K2Pb3P [R-3m] was studied in GGA-PBEsol (remark: doubtful: it includes the strain energy of another functional's geometry), where its alloy formation enthalpy from the Fd-3m parent compounds KPb2 and KP2 equals -18.61 meV atom⁻¹.